DFT results

Task: estimate the r2SCAN meta-GGA result for monoclinic ZnCu$_{3}$Pt$_{2}$ [No. 11].
Answer: optical dielectric constant (real part, 633 nm) -9.9 and imaginary part of the relative permittivity at 633 nm 16

Task: estimate the r2SCAN meta-GGA result for monoclinic ZnHf$_{2}$Si [No. 11].
Answer: optical dielectric constant (real part, 633 nm) 5.0 and imaginary part of the relative permittivity at 633 nm 16

Task: estimate the r2SCAN meta-GGA result for hexagonal Ga$_{5}$InBa$_{5}$ [No. 187].
Answer: optical dielectric constant (real part, 633 nm) 0.80 and imaginary part of the relative permittivity at 633 nm 19

Task: estimate the r2SCAN meta-GGA result for monoclinic Zn$_{3}$Au$_{2}$Pd$_{2}$ [No. 12].
Answer: optical dielectric constant (real part, 633 nm) -11 and imaginary part of the relative permittivity at 633 nm 12

Task: estimate the r2SCAN meta-GGA result for Ta4NbW3 [Pmmm].
Answer: optical dielectric constant (real part, 633 nm) -2.8 and imaginary part of the relative permittivity at 633 nm 15

Q: What does r2SCAN meta-GGA give for cubic W$_{4}$TiZr [No. 216]?
A: The optical dielectric constant (real part, 633 nm) is 7.6 and the imaginary part of the relative permittivity at 633 nm is 35.

Q: What does r²SCAN+rVV10 give for rhombohedral TaZr$_{3}$Se$_{8}$ [No. 166]?
A: The optical dielectric constant (real part, 633 nm) is 6.4 and the imaginary part of the relative permittivity at 633 nm is 16.

Q: What does r2SCAN meta-GGA give for hexagonal Ga$_{3}$CuZr$_{2}$ [No. 194]?
A: The optical dielectric constant (real part, 633 nm) is 8.8 and the imaginary part of the relative permittivity at 633 nm is 23.

Task: estimate the r2SCAN meta-GGA result for orthorhombic AlNi$_{2}$Ca [No. 59].
Answer: optical dielectric constant (real part, 633 nm) -5.1 and imaginary part of the relative permittivity at 633 nm 14

Q: What does r2SCAN meta-GGA give for tetragonal Ni$_{4}$ErAs$_{2}$ [No. 136]?
A: The optical dielectric constant (real part, 633 nm) is -2.2 and the imaginary part of the relative permittivity at 633 nm is 15.

Task: estimate the r2SCAN meta-GGA result for monoclinic GaCaGe [No. 12].
Answer: optical dielectric constant (real part, 633 nm) 13 and imaginary part of the relative permittivity at 633 nm 23

Task: estimate the r2SCAN meta-GGA result for ZrSe [Pnma].
Answer: optical dielectric constant (real part, 633 nm) 4.8 and imaginary part of the relative permittivity at 633 nm 15

Q: What does r2SCAN meta-GGA give for LuFe2 [P63/mmc]?
A: The optical dielectric constant (real part, 633 nm) is 1.0 and the imaginary part of the relative permittivity at 633 nm is 22.

Q: What does r2SCAN meta-GGA give for Y2In2Al [P4/mbm]?
A: The optical dielectric constant (real part, 633 nm) is 0.43 and the imaginary part of the relative permittivity at 633 nm is 22.

Task: estimate the r2SCAN meta-GGA result for orthorhombic AlTiB$_{4}$ [No. 71].
Answer: optical dielectric constant (real part, 633 nm) 3.6 and imaginary part of the relative permittivity at 633 nm 19

Q: What does r2SCAN meta-GGA give for BaPdAu2 [R-3m]?
A: The optical dielectric constant (real part, 633 nm) is -1.6 and the imaginary part of the relative permittivity at 633 nm is 11.

Q: What does r2SCAN meta-GGA give for Nb3Ru3Ir2 [Pmmm]?
A: The optical dielectric constant (real part, 633 nm) is 5.9 and the imaginary part of the relative permittivity at 633 nm is 34.

Q: What does r2SCAN meta-GGA give for MoIr5Ga4 [P4/mmm]?
A: The optical dielectric constant (real part, 633 nm) is -1.0 and the imaginary part of the relative permittivity at 633 nm is 19.

Q: What does r2SCAN meta-GGA give for hexagonal Al$_{3}$Ta$_{5}$B [No. 193]?
A: The optical dielectric constant (real part, 633 nm) is 7.0 and the imaginary part of the relative permittivity at 633 nm is 26.

Q: What does r2SCAN meta-GGA give for orthorhombic La$_{2}$Ge$_{3}$ [No. 71]?
A: The optical dielectric constant (real part, 633 nm) is -0.94 and the imaginary part of the relative permittivity at 633 nm is 22.

Q: What does r2SCAN meta-GGA give for HfP2 [P4/nmm]?
A: The optical dielectric constant (real part, 633 nm) is 16 and the imaginary part of the relative permittivity at 633 nm is 23.

Q: What does r2SCAN meta-GGA give for orthorhombic Zn$_{7}$La [No. 71]?
A: The optical dielectric constant (real part, 633 nm) is -7.4 and the imaginary part of the relative permittivity at 633 nm is 21.

Task: estimate the r2SCAN meta-GGA result for Y6AgGa5 [Cmmm].
Answer: optical dielectric constant (real part, 633 nm) -1.5 and imaginary part of the relative permittivity at 633 nm 26

Q: What does r2SCAN meta-GGA give for hexagonal Rh$_{3}$GdB$_{2}$ [No. 191]?
A: The optical dielectric constant (real part, 633 nm) is -2.5 and the imaginary part of the relative permittivity at 633 nm is 16.